formula & space group & system & theory & result & experiment \\
\hline
ThZr2Te6 & R-3 & - & r2SCAN+rVV10 & ρ 6.39 g cm⁻³; energy relative to competing phases 53 meV per atom; energy of cohesion 4.83 eV/atom & - \\
chromium(II) chloride & I4/mmm & - & GGA-PBE & ρ 2.43 g cm⁻³; energy relative to competing phases 117 meV per atom; energy of cohesion 3.26 eV/atom & CrCl2 (Pnnm): density 2.88 g/cm³ (298 K), cohesive energy 3.58 eV per atom (heats of formation) \\
ReMnN$_2$ & P6$_3$/mmc & - & r²SCAN & ρ 10.06 g cm⁻³; energy relative to competing phases 92 meV per atom; energy of cohesion 5.33 eV/atom; total DOS at the Fermi energy 0.22 per eV per atom & - \\
spinel magnesium orthogermanate & - & - & GGA-PBE & ρ 4.23 g cm⁻³; energy of cohesion 5.05 eV/atom & density 4.389 g/cm³ (spinel, single crystal, 298 K) \\
CuBiBaS$_3$ & Cmcm & - & r2SCAN+rVV10 & ρ 5.92 g cm⁻³; energy relative to competing phases -8 meV per atom; energy of cohesion 4.14 eV/atom & - \\
AgAlBr4 & P-42c & - & r2SCAN+rVV10 & ρ 3.95 g cm⁻³; energy relative to competing phases -5 meV per atom; energy of cohesion 3.12 eV/atom & - \\
SnSrN$_2$ & I-42d & - & r²SCAN & ρ 5.72 g cm⁻³; energy relative to competing phases 0 meV per atom; energy of cohesion 4.15 eV/atom & - \\
Pt$_3$CaB & P4mm & - & GGA-PBE & ρ 13.19 g cm⁻³; energy of cohesion 5.66 eV/atom; total DOS at the Fermi energy 0.34 per eV per atom & - \\
Ga$_3$Ta$_5$ & I4/mcm & - & GGA-PBE & ρ 13.65 g cm⁻³; energy relative to competing phases 13 meV per atom; energy of cohesion 6.32 eV/atom; total DOS at the Fermi energy 0.58 per eV per atom & - \\
Fe$_3$OCl$_6$ & P-1 & - & r2SCAN+U+rVV10 & ρ 3.17 g cm⁻³ & - \\
RbBa2Nb3O10 & Amm2 & - & r²SCAN & ρ 5.43 g cm⁻³; energy relative to competing phases 39 meV per atom; energy of cohesion 6.29 eV/atom & - \\
RhEu$_2$H$_4$ & I4/mmm & - & r²SCAN & ρ 7.47 g cm⁻³; energy relative to competing phases 47 meV per atom; energy of cohesion 3.34 eV/atom; total DOS at the Fermi energy 0.83 per eV per atom & - \\
TlBCl$_4$ & P-1 & - & r2SCAN+rVV10 & ρ 3.70 g cm⁻³; energy relative to competing phases 61 meV per atom; energy of cohesion 3.48 eV/atom & - \\
Fe5O6F2 & C2 & - & r2SCAN+U & ρ 4.56 g cm⁻³; energy relative to competing phases 109 meV per atom & - \\
NbThO$_4$F & Pnma & - & r²SCAN & ρ 5.73 g cm⁻³; energy relative to competing phases 78 meV per atom; energy of cohesion 7.03 eV/atom & - \\
Mn4O5 & I4/m & - & r²SCAN & ρ 4.60 g cm⁻³; energy relative to competing phases 87 meV per atom; energy of cohesion 4.97 eV/atom; total DOS at the Fermi energy 0.38 per eV per atom & - \\
layered perovskite Ti$_3$La$_2$Na$_2$O$_{10}$ & - & - & r²SCAN & ρ 4.94 g cm⁻³; energy relative to competing phases 3 meV per atom; energy of cohesion 6.38 eV/atom & - \\
FeBaSiO$_4$ & P2$_1$ & - & r2SCAN+U & ρ 4.45 g cm⁻³; energy relative to competing phases 23 meV per atom & - \\
PX-phase PTO & - & - & r2SCAN+rVV10 & ρ 6.98 g cm⁻³; energy relative to competing phases 21 meV per atom; energy of cohesion 5.89 eV/atom & PbTiO3 (P4mm): density 7.9 g/cm³ (single crystal) \\
TiLaBaO$_4$ & P4/nmm & - & r²SCAN & ρ 6.29 g cm⁻³; energy relative to competing phases 28 meV per atom; energy of cohesion 6.49 eV/atom; total DOS at the Fermi energy 0.29 per eV per atom & - \\
Si$_2$H$_3$ClF$_4$ & R3m & - & r2SCAN+D4 & ρ 1.52 g cm⁻³; energy relative to competing phases 31 meV per atom & - \\
Ta2Ni5 & C2/m & - & GGA-PBE & ρ 12.20 g cm⁻³; energy relative to competing phases 17 meV per atom; energy of cohesion 6.06 eV/atom; total DOS at the Fermi energy 0.48 per eV per atom & - \\
Mo2(OH)Cl5 & Pm & - & r2SCAN+rVV10 & ρ 3.41 g cm⁻³; energy relative to competing phases 60 meV per atom; energy of cohesion 3.88 eV/atom & - \\
ThRhGe & P-6m2 & - & r²SCAN & ρ 10.72 g cm⁻³; energy of cohesion 6.05 eV/atom; total DOS at the Fermi energy 0.716 per eV per atom & - \\
sodium orthovanadate & Pmn2$_1$ & no spin & r²SCAN & ρ 2.60 g cm⁻³; energy of cohesion 4.75 eV/atom & Na3VO4 (cubic): density 2.722 g/cm³ \\
Ni$_6$MoW & P4/mmm & - & r²SCAN & ρ 11.33 g cm⁻³; energy relative to competing phases 28 meV per atom; energy of cohesion 5.22 eV/atom; total DOS at the Fermi energy 0.72 per eV per atom & - \\
SrBaB$_2$O$_5$ & P-1 & - & r²SCAN & ρ 4.01 g cm⁻³; energy relative to competing phases 9 meV per atom; energy of cohesion 6.37 eV/atom & - \\
AgLi$_2$F$_6$ & P2$_1$/c & - & r²SCAN & ρ 3.94 g cm⁻³; energy of cohesion 3.23 eV/atom & - \\
Mn3Fe2CrO8 & R3m & - & r2SCAN+U & ρ 4.89 g cm⁻³; energy relative to competing phases 146 meV per atom & - \\
Pd$_3$Tb$_3$Sb$_4$ & I-43d & - & r²SCAN & ρ 9.12 g cm⁻³; total DOS at the Fermi energy 0.702 per eV per atom & - \\
tribarium tungstate & Fm-3m & - & r²SCAN & ρ 6.62 g cm⁻³; energy relative to competing phases 106 meV per atom; energy of cohesion 5.93 eV/atom & - \\
Ni$_2$SrSb$_2$ & I4/mmm & - & r²SCAN & ρ 7.00 g cm⁻³; energy relative to competing phases 7 meV per atom; energy of cohesion 3.80 eV/atom; total DOS at the Fermi energy 0.46 per eV per atom & - \\